a-Al2O3/a-InGa3Zn2O8 interface with a nearby oxygen vacancy, 2.8 Å from interface 2 in a-InGa3Zn2O8, coordinated by 3 Ga and 1 Zn by DFT (r2SCAN) (remark: one site in one model; one charge is only metastable; the glass itself may hold the carrier; a lower structure may be missing; the same calculation in HSE06 missed its lab check) => E(+2/0) − E_V, with E_V of amorphous InGa3Zn2O8 2.26 eV